Computed values

Compound  Space group  Case  Method  Remark  Result
β-Si3N4  P63/m  Al on Si's site next to interstitial O, charge +1, spin 1, about C1 symmetry, nucleus: N with 2 Si at 1.73 to 1.75 Å and 1 Al at 1.83 Å, 3.0 Å from the atom with the most spin  PBEsol on HSE06 geometries  -  ¹⁴N Fermi contact hyperfine constant 5.03 MHz; ¹⁴N anisotropic hyperfine constant b (A∥ = a + 2b) 8.18 MHz; Voronoi atomic spin population ρ 0.338 electrons
2H-aluminium nitride  -  V_Al-O_N, charge 0, spin 1, about Cs symmetry, nucleus: N with 3 Al at 1.82 to 1.83 Å, 3.36 Å from the atom with the most spin  DFT-HSE06  -  ¹⁴N Fermi contact hyperfine constant 10.1 MHz; ¹⁴N anisotropic hyperfine constant b (A∥ = a + 2b) 5.78 MHz; ¹⁴N NQCC 1.40 MHz; ηQ 0.01; Voronoi atomic spin population ρ 0.240 electrons; net s-electron spin within the atom's projector augmented-wave sphere 0.010 electrons
sinoite (disilicon dinitride oxide)  -  V_N-O_N, charge -1, spin 1/2, about C1 symmetry, nucleus: N with 3 Si at 1.71 to 1.80 Å, 3.77 Å from the atom with the most spin  DD-PBE0 on HSE06 geometries  -  ¹⁴N Fermi contact hyperfine constant 31.9 MHz; ¹⁴N anisotropic hyperfine constant b (A∥ = a + 2b) 1.96 MHz; ¹⁴N NQCC -2.32 MHz; Voronoi atomic spin population ρ 0.055 electrons
wurtzite gallium mononitride  P6_3mc  N_i-N_i, charge +1, spin 1/2, about C1 symmetry, nucleus: N with 2 N at 1.34 to 1.40 Å and 1 Ga at 1.87 Å, part of the defect and with the most spin, mean of 2 alike  DD-PBE0 on HSE06 geometries  -  ¹⁴N Fermi contact hyperfine constant 21.8 MHz; ¹⁴N anisotropic hyperfine constant b (A∥ = a + 2b) 22.6 MHz; ¹⁴N NQCC 4.28 MHz; Voronoi atomic spin population ρ 0.371 electrons
wurtzite zinc monoxide  -  N_O center, charge +2, spin 1/2, about Cs symmetry, nucleus: N with 1 O at 1.36 Å and 3 Zn at 1.93 to 2.13 Å, part of the defect and with the most spin  DFT-HSE06  this charge is never the stable one  ¹⁴N Fermi contact hyperfine constant 19.9 MHz; ¹⁴N anisotropic hyperfine constant b (A∥ = a + 2b) 27.2 MHz; ¹⁴N NQCC -5.38 MHz; ηQ 0.69; Voronoi atomic spin population ρ 0.510 electrons; net s-electron spin within the atom's projector augmented-wave sphere 0.013 electrons
BN  F-43m  vacancy of B, charge -1, spin 1, about Cs symmetry, nucleus: N with 4 B at 1.56 to 1.58 Å, 2.44 Å from the atom with the most spin, mean of 2 alike  DFT-HSE06  -  ¹⁴N Fermi contact hyperfine constant 3.47 MHz; ¹⁴N anisotropic hyperfine constant b (A∥ = a + 2b) 1.19 MHz; ¹⁴N NQCC 0.12 MHz; ηQ 0.11; Voronoi atomic spin population ρ 0.036 electrons; net s-electron spin within the atom's projector augmented-wave sphere 0.003 electrons